Simulation summary

| Formula | Symmetry | System | Method | Remark | Calculated electronic band gap [eV] | observed |
|---|---|---|---|---|---|---|
| CuSbPCl | No. 156 | - | revPBE+D3(BJ) | - | 0.46 | - |
| zinc aluminate spinel | - | -2.4% uniaxial strain along [001], other dimensions held | GLLB-SC | - | 6.66 | - |
| ordered WSe1.25Te0.75 | No. 8 | - | PBE | doubtful: the k-points may have missed a band edge, or a crossing of bands | 0.81 | - |
| ordered Hf0.25Ti0.75O2 | No. 71 | +3.6% biaxial strain in the (001) plane | GFN1-xTB (tight binding) | - | 1.45 | - |
| wurtzite MgSe | P63mc | - | LAK | - | 3.73 | MgSe (zinc blende, F-43m): band gap 4.05 eV (300 K) |
| SnSi2O6 | C2 | +1.8% shear strain between [001] and [010] | PBE0@PBE | - | 5.99 | - |
| Mg2Hg2SeTe3 | Pm | - | LDA | - | 0.00 | - |
| Cu2Cd3P10 | R3m | +1% uniaxial strain along [1-100] | PBE | - | 0.86 | - |